{"compound": "CH₃CCHCCH₂* dissociation to CH₂CCHCCH₂* + H* on Si-terminated PtSi(011) (cell axes ordered b < a < c)", "method": "harmonic transition-state theory on RPBE//rev-vdW-DF2", "log10 of the forward rate constant in s⁻¹ (200 °C)": -4.1, "log10 of the forward rate constant in s⁻¹ (300 °C)": -1.1, "log10 of the forward rate constant in s⁻¹ (400 °C)": 0.9, "log10 of the backward rate constant in s⁻¹ (300 °C, per site at unit coverages)": 5.8}
{"compound": "bare AlN(10-10) surface", "system": "C atom (bonded to H, 2 C and Ru; one of 5 alike) of intact adsorbed RuCp2, coverage 1.08 per nm²", "method": "r²SCAN ΔSCF on r²SCAN+rVV10 geometries", "remark": "its lab check passed, but had no case like this; partly dissociated, with a bond stretched by over 18%", "core-level C 1s binding energy (from the vacuum level of the adsorbate-free surface, calibrated to one measured line) [eV]": 290.77}
{"compound": "Co(CO)₂(NO)···HI precursor complex on the gas-phase oxidative-addition pathway to CoHI(CO)₂(NO)", "system": "singlet", "method": "PW6B95-D3(BJ)//ωB97X-D3(BJ)", "remark": "not checked against measurements; spin-contaminated", "enthalpy at 298 K relative to the separated reactants [kJ/mol]": -45.4}
{"compound": "F⁻-induced Ge–O bond scission in the SiGe model cluster GeH₂(SiH₃)-OH in water", "system": "3 further explicit waters, etchant at 1 mol/L, an alternative to the lowest path found, associative path", "method": "PBE0-D3(BJ)/SMD//B3LYP-D4", "remark": "this method missed its lab check; rough, as a constrained structure stands in for a saddle", "Gibbs energy barrier at 25 °C (largest rise from the reactants or any minimum reached first) [kJ/mol]": 86.6}
{"compound": "α-cristobalite SiO2(101) with 4.9 single silanols per nm²", "system": "reaction O-SiH2I* + NH2 → O-SiHI* + NH3 (hydrogen abstraction by a radical; following O-H* + SiH2I2 → O-SiH2I* + HI; the grafted Si is bonded to one O of the surface), 1.63 nm² cell", "method": "RPBE//r²SCAN+rVV10", "remark": "not checked against measurements; no other adsorption site was searched", "adsorption energy before reaction (negative if bound) [eV]": -0.32}
{"compound": "bare a-Al₂O₃", "system": "MoOCl4 adsorbed, 1.11 nm² cell, gas at 10 Pa", "method": "transition-state theory on optB88-vdW//r²SCAN+rVV10", "remark": "not checked against measurements; one patch of a glass that a learned potential made; the adsorbed molecule has a nearly broken bond", "log10 of the equilibrium fractional coverage by the intact molecule, ignoring reactions (250 °C)": 0.0}
{"compound": "cyclo[C(O)CH₂CHCHCHCHCH₂CH]* + * → cyclo[C(O)CH₂CHCHCHCHCHCH]* + H* over Cu(111)", "method": "RPBE//rev-vdW-DF2", "remark": "not checked against measurements", "reaction energy (each species adsorbed separately) [eV]": 0.17}
{"compound": "freestanding (111)-oriented monoclinic Hf₀.₅Zr₀.₅O₂ (P21/c) thin film with a thickness of 5 cation layers", "system": "Hf and Zr in alternate planes, at +1.5% biaxial strain, bare", "method": "r²SCAN on r²SCAN+rVV10 geometries", "remark": "not checked against measurements", "surface energy (mean of both faces, relative to the equally strained crystal) [J/m²]": 1.47, "energy relative to the bulk monoclinic (P21/c) phase without strain [meV per cation]": 471.0, "energy of the equally strained crystal that it was cut from relative to the bulk monoclinic (P21/c) phase without strain [meV per cation]": 9.1, "magnitude of the difference between its faces' vacuum levels [eV]": 0.00}
{"compound": "the transition state of the gas-phase ligand exchange NbF5 + SiH2Cl2 → NbHF4 + SiHCl2F", "system": "singlet path", "method": "ωB97X-D3(BJ)", "magnitude of the imaginary frequency [cm-1]": 99, "Nb-Si distance (additional bond between the two reactants) [Å]": 3.01, "Nb-Si Mayer bond order (additional bond between the two reactants)": 0.19, "total Hirshfeld charge on the first reactant's atoms [e]": 0.05}
{"compound": "melt-quenched amorphous InGaZnO₄ (quench rate 3 K/ps)", "system": "O atom (bonded to 1 In, 1 Ga and 1 Zn; 3.94 Å from the defect) at interstitial H (charge -1; as a hydroxyl; nearest metals Zn at 2.3 Å, Ga at 2.3 Å, In at 2.5 Å, Ga at 2.8 Å and In at 2.8 Å)", "method": "r²SCAN", "remark": "such values missed their lab check; a learned potential made the glass; it may ionize in a larger cell; metals trap two of the electrons, and in HSE06 such forms are almost never as stable as charge +1", "quadrupole coupling C_Q of ¹⁷O [MHz]": -4.18, "field-gradient asymmetry η": 0.70}
{"compound": "pair of neutral Si and S atoms in vacuum", "system": "lowest electronic state found, head-on collision, by centre-of-mass energy", "method": "scalar-relativistic ωB97M-V", "remark": "not checked against measurements", "distance of closest approach (at 1000 eV) [Å]": 0.4157, "distance of closest approach (at 3000 eV) [Å]": 0.2506}
{"compound": "Si(100)-(2×1), with one OH and one H on each dimer, and every OH on the same side of the row", "system": "recoil ejection of Si(OH) from the surface, kick along the outward normal to the group Si(OH) as a whole, which has 3 Si-Si bonds to the surface and whose Si lies 2.04 Å below the highest atom, 1.18 nm² cell at 0 K", "method": "r²SCAN molecular dynamics", "remark": "not checked against measurements", "outward kinetic energy left to the Si(OH) once it has escaped (estimated after a recoil of 8.674 eV) [eV]": 0.40, "outward kinetic energy left to the Si(OH) once it has escaped (estimated after a recoil of 9.151 eV) [eV]": 0.90}